Computed values

Within DD-r²SCANH with spin-orbit coupling, orthorhombic AlHfF7 (space group Cmme, no. 67) is found to have a bandgap difference (lowest direct − fundamental, DD-r2SCANH) of 0.17 eV.
hexagonal Cs3In2Br9 (space group P63/mmc, no. 194) was studied in r²SCAN+rVV10, where its average volume per atom equals 35 Å³/atom.